Computed values

Calculations on a (01-12) slab of rhombohedral NaCaBr3 (space group R-3, no. 148) with DFT (r2SCAN) yield a γ_surf of 0.22 J m-2. Calculations on a (111) slab of cubic spinel zinc germanate (space group Fd-3m, no. 227) with DFT (r2SCAN) yield a γ_surf of 1.34 J m-2. With DFT (r2SCAN), we obtain for a (001) slab of tetragonal CaNi2Ge2 (space group I4/mmm, no. 139) (another cut, no spin) a γ_surf of 1.22 J m-2. Calculations on a (122) slab of orthorhombic Ti4Ni2As3 (space group Amm2, no. 38) (no spin) with DFT (r2SCAN) yield a γ_surf of 1.66 J m-2. With r2SCAN+rVV10, we obtain for a (0001) slab of rhombohedral LiScSe2 (space group R-3m, no. 166) (remark: may be polar) a γ_surf of 1.22 J m-2. In the lab, GaP (zinc-blende, F-43m) shows a surface energy of 1.9 J/m² ((110) face). Calculations on a (11-20) slab of wurtzite gallium(III) phosphide with DFT (r2SCAN) yield a γ_surf of 0.80 J m-2. With DFT (r2SCAN), we obtain for a (131) slab of orthorhombic LaSnBi (space group Cmcm, no. 63) a γ_surf of 0.73 J m-2. Calculations on a (101) slab of orthorhombic barium sulfate (BaSO4) (space group Pnma, no. 62) with DFT (r2SCAN) yield a γ_surf of 0.53 J m-2. Calculations on the (12-1) surface of AgCuGa2Te2Se2 (space group C2) with r2SCAN+rVV10 yield a γ_surf of 0.47 J m-2. Calculations on a (010) slab of orthorhombic Mn2Pd3 (space group Cmmm, no. 65) with DFT (r2SCAN) yield a γ_surf of 1.71 J m-2. Calculations on a (10-17) slab of rhombohedral Ho2Fe3Al (space group R-3m, no. 166) with DFT (r2SCAN) yield a γ_surf of 1.63 J m-2. Calculations on the (001) surface of ScIr2Si2 (space group I4/mmm) with DFT (r2SCAN) yield a γ_surf of 1.59 J m-2. With r2SCAN+rVV10, we obtain for the (012) surface of Ho4AlSe2 (space group Cmcm) a γ_surf of 1.11 J m-2. Calculations on a (10-11) slab of hexagonal Ba3NiSb2O9 (space group P63/mmc, no. 194) with DFT (r2SCAN) (remark: may be polar) yield a γ_surf of 1.03 J m-2. With r2SCAN+rVV10, we obtain for the (11-1) surface of PdSe2I6 (space group P-1) a γ_surf of 0.22 J m-2. Calculations on a (2-1-12) slab of trigonal Na4Mg(SCN)6 (space group P-31c, no. 163) with DFT (r2SCAN) yield a γ_surf of 0.24 J m-2. Calculations on a (210) slab of double perovskite Ba2ScSbO6 with DFT (r2SCAN) yield a γ_surf of 1.40 J m-2. Calculations on a (001) slab of monoclinic Ca2As3 (space group P2/c, no. 13) with DFT (r2SCAN) (remark: perhaps lowered by a distortion) yield a γ_surf of 0.62 J m-2. With r2SCAN+rVV10, we obtain for a (010) slab of orthorhombic Cu4Te3S (space group Pmn21, no. 31) a γ_surf of 0.47 J m-2. Calculations on a (10-1) slab of monoclinic V5Pt (space group C2/m, no. 12) with DFT (r2SCAN) yield a γ_surf of 2.95 J m-2. Calculations on the (10-12) surface of CrOs3 (space group P63/mmc) with DFT (r2SCAN) yield a γ_surf of 3.31 J m-2. With DFT (r2SCAN), we obtain for a (110) slab of sodalite-type Ca4Al6O12S (space group I-43m, no. 217) (remark: may be polar) a γ_surf of 1.51 J m-2. With r2SCAN+rVV10, we obtain for the (011) surface of SiI2Br (space group Pnma) a γ_surf of 0.11 J m-2. With DFT (r2SCAN), we obtain for a (101) slab of tetragonal tricadmium silicate (Cd3SiO5) (space group P4/nmm, no. 129) a γ_surf of 0.94 J m-2.